Simulation summary

According to rev-vdW-DF2//r2SCAN+rVV10, the reaction Zn-O-H* + Sn(NMe2)4 → Zn-O-Sn(NMe2)3* + HNMe2 (next cycle's ligand exchange; following O-H* + ZnMe2 → O-ZnMe* + CH4 and then O-ZnMe* + H2O → O-Zn(OH)* + CH4; the grafted Zn is bonded to one O and one OH of the surface) on (101)-oriented alpha-cristobalite SiO2 with a silanol number of 4.9 OH/nm2 (all single silanols) (computational cell spanning 1.63 nm^2) (remark: r2SCAN+rVV10 missed its lab check on barriers; the barrier may be largely the molecule's release from another site) has an Ea (from the adsorbed state) of 0.37 eV, a transition-state energy relative to the separated reactants of -1.35 eV, a reverse barrier from the adsorbed products of 0.46 eV and an effective barrier with desorption included (largest climb from any state to a later one along the reaction path) of 0.77 eV.
According to r2SCAN on HSE06 geometries, Al on Hf's site next to N on O's site in HfO2 (Pca21) (charge +1, spin 1/2, on the O site with 3 Hf at a mean 2.10 Å, about C1 symmetry, nucleus: O with 1 Al at 1.93 Å and 2 Hf at 2.05 to 2.12 Å, 2.67 Å from the atom with the most spin) (remark: the electron may be partly the host's own) has an e²qQ/h for ¹⁷O of 1.78 MHz and a Voronoi atomic spin population ρ of 0.020 electrons.